Q: What does PBEsol+DMFT give for a (100)-oriented GdCr2Si2 surface [No. 139] (5.7 Å film) (remark: 4f levels left out)?
A: The calculated electronic band gap is 0.00 eV.

Task: estimate the HSE06 hybrid DFT result for a (010)-oriented MgZn2Se2Te surface [No. 8] (6.2 Å film).
Answer: valence band maximum below the vacuum level 6.21 eV

Q: What does r2SCAN meta-GGA give for a (110)-oriented ZrIrCoZn surface [No. 216] (10.8 Å film)?
A: The E_vac − E_F is 4.35 eV.

Task: estimate the r2SCAN meta-GGA result for a (110)-oriented ScTiCu4Al2 surface [No. 141] (8.6 Å film).
Answer: E_vac − E_F 4.22 eV

Q: What does r2SCAN+D3(BJ) give for RuRh2Ga3 [No. 123]?
A: The D(E) averaged from about 0.2 eV below to about 0.2 eV above E_F is 0.259 states/eV per atom.

Task: estimate the HISS result for a Mg-on-Ag substitution in Pt3Ag [No. 187] (1 in 9).
Answer: D(E) averaged from about 0.4 eV below to about 0.4 eV above E_F 0.598 states/eV per atom

Q: What does HSE06 hybrid DFT give for a (11-20)-oriented MgLa2SnO6 surface [No. 148] (11.4 Å film)?
A: The calculated electronic band gap is 4.34 eV.

Q: What does HISS give for an As-on-In substitution (site 1 of 2) in In3Te4 [No. 166] (1 in 12)?
A: The D(E) averaged from about 0.4 eV below to about 0.4 eV above E_F is 0.232 states/eV per atom.

Task: estimate the r2SCAN meta-GGA result for a Hf-on-Ba substitution in BaAuZn2Ga [No. 107] (1 in 5).
Answer: substitution energy E_sub 1.89 eV

Task: estimate the r2SCAN+D3(BJ)-ATM result for a neutral Cd vacancy (site 1 of 3) in Mg2Cd3HgTe6 [P3m1] (36-atom cell, from the pure elements).
Answer: formation enthalpy 2.90 eV

Task: estimate the r2SCAN+rVV10 result for V substituting for Zn in CdZnTe2 [P3m1] (1 in 9) (remark: doubtful: the run may have ended in a false, metastable or unconverged electronic or spin state).
Answer: substitution energy E_sub 0.99 eV

Q: What does DFT (PBEsol) give for a Sn-on-Ir substitution in L10 NbIr (1 in 16)?
A: The D(E) averaged from about 0.4 eV below to about 0.4 eV above E_F is 0.747 states/eV per atom.